In-Ga-Zn oxide (amorphous, 2:2:1 metal atomic ratio), In atom (bonded to 6 O; to 5 O without the defect; 3.24 Å from the defect) at interstitial H (charge -1; as a hydroxyl; nearest metals In at 2.5 Å, In at 2.7 Å, Ga at 2.8 Å, In at 2.8 Å and In at 2.9 Å); r2SCAN (remark: not checked against measurements; a learned potential made the glass; metals trap two of the electrons, and in HSE06 such forms are almost never as stable as charge +1; without the cell's charged background, about 0.2 eV higher per unit of positive charge; with the core hole its sign may differ); In 1s binding energy shift without final-state effects, relative to the In average in the defect-free film 0.03 eV; In 1s binding energy shift in the initial-state approximation, relative to the same atom without the defect -0.44 eV
glassy In2O3, In atom (with a share of the trapped electrons; neighbours O at 2.13, 2.16 and 2.19 Å; nearest metal In at 3.18 Å; 2.95 Å from the defect) at interstitial H (charge -1; as a hydroxyl; nearest metals In at 2.9 Å, In at 2.9 Å, In at 2.9 Å, In at 3.0 Å and In at 3.0 Å); r2SCAN (remark: not checked against measurements; a learned potential made the glass; it may ionize in a larger cell; metals trap two of the electrons, and in HSE06 such forms are almost never as stable as charge +1; includes a lasting rearrangement of the glass; without the cell's charged background, about 0.2 eV higher per unit of positive charge; with the core hole its sign may differ); In 1s binding energy shift without final-state effects, relative to the In average in the defect-free film 0.26 eV; In 1s binding energy shift in the initial-state approximation, relative to the same atom without the defect 0.14 eV
In-Ga-Zn oxide (amorphous, 10:1:1 metal atomic ratio), In atom (bonded to 4 O; 2.97 Å from the defect) at interstitial H (charge -1; as a hydroxyl; nearest metals Zn at 2.5 Å, In at 2.6 Å, In at 2.6 Å, In at 3.0 Å and In at 3.3 Å); r2SCAN (remark: not checked against measurements; a learned potential made the glass; it may ionize in a larger cell; metals trap two of the electrons, and in HSE06 such forms are almost never as stable as charge +1; without the cell's charged background, about 0.2 eV higher per unit of positive charge; with the core hole its sign may differ); In 1s binding energy shift without final-state effects, relative to the In average in the defect-free film -0.07 eV; In 1s binding energy shift in the initial-state approximation, relative to the same atom without the defect -0.17 eV
amorphous InGaZnO4 (cooled at 270 K/ps), In atom (bonded to 5 O; 3.92 Å from the defect) at an O vacancy (charge 0; the missing O was bonded to 1 In and 2 Ga; nearest metals Ga at 1.7 Å, In at 2.0 Å, Ga at 2.1 Å, Ga at 3.0 Å and Zn at 3.3 Å); r2SCAN (remark: not checked against measurements; a learned potential made the glass; with the core hole its sign may differ); In 1s binding energy shift without final-state effects, relative to the In average in the defect-free film -0.04 eV; In 1s binding energy shift in the initial-state approximation, relative to the same atom without the defect -0.06 eV
amorphous In-Ga-Zn oxide (In:Ga:Zn = 2:1:3), In atom (bonded to 5 O; 3.08 Å from the defect) (the higher in shift of 2 such) at an O vacancy holding one H (charge -1; as H on metal; the missing O was bonded to 1 In, 2 Ga and 1 Zn; nearest metals Ga at 1.3 Å, In at 1.7 Å, Zn at 2.7 Å, Ga at 3.1 Å and Zn at 3.3 Å); r2SCAN (remark: not checked against measurements; a learned potential made the glass; metals trap two of the electrons, and in HSE06 such forms are almost never as stable as charge +1; without the cell's charged background, about 0.2 eV higher per unit of positive charge; with the core hole its sign may differ); In 1s binding energy shift without final-state effects, relative to the In average in the defect-free film 0.03 eV; In 1s binding energy shift in the initial-state approximation, relative to the same atom without the defect 0.10 eV
In-Ga-Zn oxide (amorphous, 4:2:3 metal atomic ratio), In atom (bonded to 5 O; 2.96 Å from the defect) at interstitial H (charge -1; as H on metal; nearest metals In at 1.9 Å, In at 2.1 Å, In at 3.0 Å, Zn at 3.3 Å and Ga at 3.6 Å); r2SCAN (remark: not checked against measurements; a learned potential made the glass; usually not the lowest form at this charge; without the cell's charged background, about 0.2 eV higher per unit of positive charge; with the core hole its sign may differ); In 1s binding energy shift without final-state effects, relative to the In average in the defect-free film 0.17 eV; In 1s binding energy shift in the initial-state approximation, relative to the same atom without the defect 0.05 eV
In-Ga-Zn oxide (amorphous, 2:1:2 metal atomic ratio), In atom (bonded to 5 O; 3.73 Å from the defect) at interstitial H (charge -1; as H on metal; nearest metals Zn at 1.8 Å, In at 1.9 Å, Zn at 2.4 Å, In at 3.3 Å and Zn at 3.4 Å); r2SCAN (remark: not checked against measurements; a learned potential made the glass; usually not the lowest form at this charge; without the cell's charged background, about 0.2 eV higher per unit of positive charge; with the core hole its sign may differ); In 1s binding energy shift without final-state effects, relative to the In average in the defect-free film -0.22 eV; In 1s binding energy shift in the initial-state approximation, relative to the same atom without the defect -0.04 eV
In-Ga-Zn oxide (amorphous, 3:2:1 metal atomic ratio), In atom (neighbours O at 2.07, 2.10, 2.11, 2.13 and 2.34 Å; nearest metal Zn at 2.94 Å; 2.56 Å from the defect) at interstitial H (charge +1; as a hydroxyl; nearest metals In at 2.6 Å, Ga at 2.6 Å, In at 2.8 Å, In at 3.1 Å and In at 3.1 Å); r2SCAN (remark: not checked against measurements; a learned potential made the glass; includes a lasting rearrangement of the glass; without the cell's charged background, about 0.2 eV higher per unit of positive charge; with the core hole its sign may differ); In 1s binding energy shift without final-state effects, relative to the In average in the defect-free film -0.02 eV; In 1s binding energy shift in the initial-state approximation, relative to the same atom without the defect -0.32 eV
In-Ga-Zn oxide (amorphous, 3:1:1 metal atomic ratio), In atom (bonded to 6 O; 3.82 Å from the defect) at interstitial H (charge +1; as a hydroxyl; nearest metals Ga at 2.4 Å, Zn at 2.7 Å, Zn at 2.8 Å, Zn at 2.9 Å and Ga at 3.0 Å); r2SCAN (remark: not checked against measurements; a learned potential made the glass; without the cell's charged background, about 0.2 eV higher per unit of positive charge; with the core hole its sign may differ); In 1s binding energy shift without final-state effects, relative to the In average in the defect-free film 0.59 eV; In 1s binding energy shift in the initial-state approximation, relative to the same atom without the defect 0.00 eV
amorphous In-Ga oxide (In:Ga = 3:1), In atom (bonded to 6 O; 3.01 Å from the defect) at interstitial H (charge -1; as a hydroxyl; nearest metals Ga at 2.4 Å, Ga at 2.5 Å, In at 2.7 Å, Ga at 2.8 Å and In at 3.0 Å); r2SCAN (remark: not checked against measurements; a learned potential made the glass; it may ionize in a larger cell; metals trap two of the electrons, and in HSE06 such forms are almost never as stable as charge +1; includes a lasting rearrangement of the glass; without the cell's charged background, about 0.2 eV higher per unit of positive charge; with the core hole its sign may differ); In 1s binding energy shift without final-state effects, relative to the In average in the defect-free film -0.21 eV; In 1s binding energy shift in the initial-state approximation, relative to the same atom without the defect -0.11 eV
In-Ga-O in the amorphous phase (In:Ga at. ratio 1:1), In atom (bonded to 6 O; 3.91 Å from the defect) at an O vacancy holding one H (charge +1; as H on metal; the missing O was bonded to 1 In and 3 Ga; nearest metals Ga at 1.8 Å, In at 2.0 Å, Ga at 2.5 Å, Ga at 2.7 Å and Ga at 3.0 Å); r2SCAN (remark: not checked against measurements; a learned potential made the glass; without the cell's charged background, about 0.2 eV higher per unit of positive charge; with the core hole its sign may differ); In 1s binding energy shift without final-state effects, relative to the In average in the defect-free film 0.40 eV; In 1s binding energy shift in the initial-state approximation, relative to the same atom without the defect 0.09 eV
In-Ga-Zn oxide (amorphous, 1:3:2 metal atomic ratio), In atom (bonded to 4 O and 1 H; to 5 O without the defect; 1.99 Å from the defect) at an O vacancy holding two H (charge +2; as one H on metal and a hydroxyl; the missing O was bonded to 2 In, 1 Ga and 1 Zn; nearest metals Ga at 1.7 Å, In at 2.2 Å, Zn at 2.6 Å, In at 2.7 Å and Ga at 3.7 Å); r2SCAN (remark: not checked against measurements; a learned potential made the glass; without the cell's charged background, about 0.2 eV higher per unit of positive charge; with the core hole its sign may differ); In 1s binding energy shift without final-state effects, relative to the In average in the defect-free film 0.89 eV; In 1s binding energy shift in the initial-state approximation, relative to the same atom without the defect 0.57 eV